DFT results

compound  symmetry  system  method  net spin moment [μB/atom]
CrWMn2O8  C2/m  2 + 2 superlattice  DFT (PBEsol)  0.83